First-principles data

Formula & Case & Method & Remark & Segregation energy from a substitutional site in bulk IrAl (negative if bound) (most stable site) [eV] \\
\hline
Mg substituting for Ir at the Σ3 (112)[1-10] symmetric tilt grain boundary in CsCl-type IrAl & one solute atom per 0.88 nm² & RPBE & not checked against measurements & -0.81 \\